* a-Sn<sub>0.55</sub>Ga<sub>0.25</sub>Si<sub>0.2</sub>O<sub>1.875</sub>: r2SCAN+rVV10 (remark: a learned potential made the glass; this method failed its lab check; its conductivities tend to be low) κ<sub>AF</sub>(300 K) 0.760 W/mK, 300 K thermal diffusivity 0.319 mm²/s
* a-La<sub>0.5</sub>Nb<sub>0.19</sub>Si<sub>0.17</sub>Bi<sub>0.14</sub>O<sub>1.775</sub>: r2SCAN+rVV10 (remark: a learned potential made the glass; this method failed its lab check; its conductivities tend to be low) κ<sub>AF</sub>(300 K) 0.622 W/mK, 300 K thermal diffusivity 0.297 mm²/s
* amorphous Si84Ba6B5La5 oxynitride with 22% N: r2SCAN+rVV10 (remark: a learned potential made the glass; this method failed its lab check; its conductivities tend to be low) κ<sub>AF</sub>(300 K) 0.794 W/mK, 300 K thermal diffusivity 0.448 mm²/s
* a-Si<sub>0.5</sub>K<sub>0.3</sub>Ge<sub>0.2</sub>O<sub>1.55</sub>: r2SCAN+rVV10 (remark: a learned potential made the glass; the cells have voids; this method failed its lab check; its conductivities tend to be low) κ<sub>AF</sub>(300 K) 0.560 W/mK, 300 K thermal diffusivity 0.324 mm²/s
* a-Si<sub>0.64</sub>H<sub>0.27</sub>N<sub>0.09</sub> (2.388 g/cc): r2SCAN+rVV10 (remark: a learned potential made the glass; this method failed its lab check; its conductivities tend to be low) κ<sub>AF</sub>(300 K) 0.631 W/mK, 300 K thermal diffusivity 0.326 mm²/s
* amorphous Si64B18H13C5 at 2.414 g/cm³: r2SCAN+rVV10 (remark: a learned potential made the glass; this method failed its lab check; its conductivities tend to be low) κ<sub>AF</sub>(300 K) 0.717 W/mK, 300 K thermal diffusivity 0.365 mm²/s
* amorphous Sb30Te38Se32: r2SCAN+rVV10 (remark: a learned potential made the glass; this method failed its lab check; its conductivities tend to be low) κ<sub>AF</sub>(300 K) 0.157 W/mK, 300 K thermal diffusivity 0.129 mm²/s
* a-Ti<sub>0.55</sub>Ta<sub>0.45</sub>O<sub>2.225</sub>: r2SCAN+rVV10 (remark: a learned potential made the glass; this method failed its lab check; its conductivities tend to be low) κ<sub>AF</sub>(300 K) 0.845 W/mK, 300 K thermal diffusivity 0.350 mm²/s
* a-B<sub>0.42</sub>Si<sub>0.3</sub>N<sub>0.21</sub>H<sub>0.07</sub> (2.657 g/cc): r2SCAN+rVV10 (remark: a learned potential made the glass; this method failed its lab check; its conductivities tend to be low) κ<sub>AF</sub>(300 K) 1.06 W/mK, 300 K thermal diffusivity 0.471 mm²/s
* a-Si<sub>0.62</sub>B<sub>0.18</sub>H<sub>0.15</sub>C<sub>0.05</sub> (2.402 g/cc): r2SCAN+rVV10 (remark: a learned potential made the glass; this method failed its lab check; its conductivities tend to be low) κ<sub>AF</sub>(300 K) 0.695 W/mK, 300 K thermal diffusivity 0.352 mm²/s
* a-Ge<sub>20</sub>Sb<sub>12</sub>Se<sub>68</sub>: r2SCAN+rVV10 (remark: a learned potential made the glass; this method failed its lab check; its conductivities tend to be low) κ<sub>AF</sub>(300 K) 0.141 W/mK, 300 K thermal diffusivity 0.110 mm²/s
* a-Al<sub>0.75</sub>Hf<sub>0.15</sub>Sr<sub>0.1</sub>O<sub>1.525</sub>: r2SCAN+rVV10 (remark: a learned potential made the glass; this method failed its lab check; its conductivities tend to be low) κ<sub>AF</sub>(300 K) 0.988 W/mK, 300 K thermal diffusivity 0.421 mm²/s
* amorphous Sb31Ge23P7Se39: r2SCAN+rVV10 (remark: a learned potential made the glass; this method failed its lab check; its conductivities tend to be low) κ<sub>AF</sub>(300 K) 0.176 W/mK, 300 K thermal diffusivity 0.125 mm²/s
* a-Sb<sub>0.6</sub>S<sub>0.4</sub>: r2SCAN+rVV10 (remark: a learned potential made the glass; this method failed its lab check; its conductivities tend to be low) κ<sub>AF</sub>(300 K) 0.176 W/mK, 300 K thermal diffusivity 0.130 mm²/s
* an amorphous solid of 10.0% As, 32.5% Ge, 57.5% Se by atoms: r2SCAN+rVV10 (remark: a learned potential made the glass; this method failed its lab check; its conductivities tend to be low) κ<sub>AF</sub>(300 K) 0.165 W/mK, 300 K thermal diffusivity 0.121 mm²/s
* amorphous Si26Ag16S58: r2SCAN+rVV10 (remark: a learned potential made the glass; this method failed its lab check; its conductivities tend to be low) κ<sub>AF</sub>(300 K) 0.281 W/mK, 300 K thermal diffusivity 0.179 mm²/s
* a-Hf<sub>0.48</sub>Sr<sub>0.22</sub>La<sub>0.2</sub>Ba<sub>0.1</sub>O<sub>1.58</sub>: r2SCAN+rVV10 (remark: a learned potential made the glass; this method failed its lab check; its conductivities tend to be low) κ<sub>AF</sub>(300 K) 0.667 W/mK, 300 K thermal diffusivity 0.310 mm²/s
* a-Zr<sub>0.9</sub>Ba<sub>0.1</sub>O<sub>x</sub>N<sub>y</sub> (N/(N+O) = 0.4): r2SCAN+rVV10 (remark: a learned potential made the glass; this method failed its lab check; its conductivities tend to be low) κ<sub>AF</sub>(300 K) 0.896 W/mK, 300 K thermal diffusivity 0.390 mm²/s
* a-Si<sub>0.5</sub>Na<sub>0.35</sub>K<sub>0.15</sub>O<sub>1.25</sub>: r2SCAN+rVV10 (remark: a learned potential made the glass; the cells have voids; this method failed its lab check; its conductivities tend to be low) κ<sub>AF</sub>(300 K) 0.652 W/mK, 300 K thermal diffusivity 0.342 mm²/s
* amorphous Sn52Zn35W13 oxide: r2SCAN+rVV10 (remark: a learned potential made the glass; this method failed its lab check; its conductivities tend to be low) κ<sub>AF</sub>(300 K) 0.775 W/mK, 300 K thermal diffusivity 0.307 mm²/s
* a-Ta<sub>0.52</sub>Si<sub>0.28</sub>Hf<sub>0.2</sub>O<sub>2.26</sub>: r2SCAN+rVV10 (remark: a learned potential made the glass; this method failed its lab check; its conductivities tend to be low) κ<sub>AF</sub>(300 K) 0.618 W/mK, 300 K thermal diffusivity 0.295 mm²/s
* a-S<sub>29</sub>Sb<sub>59</sub>Te<sub>12</sub>: r2SCAN+rVV10 (remark: a learned potential made the glass; this method failed its lab check; its conductivities tend to be low) κ<sub>AF</sub>(300 K) 0.161 W/mK, 300 K thermal diffusivity 0.125 mm²/s
* a-Si<sub>0.79</sub>Al<sub>0.21</sub>O<sub>x</sub>N<sub>y</sub> (N/(N+O) = 0.51): r2SCAN+rVV10 (remark: a learned potential made the glass; this method failed its lab check; its conductivities tend to be low) κ<sub>AF</sub>(300 K) 1.21 W/mK, 300 K thermal diffusivity 0.596 mm²/s
* a-Ti<sub>0.78</sub>Hf<sub>0.22</sub>O<sub>2</sub>: r2SCAN+rVV10 (remark: a learned potential made the glass; this method failed its lab check; its conductivities tend to be low) κ<sub>AF</sub>(300 K) 1.07 W/mK, 300 K thermal diffusivity 0.402 mm²/s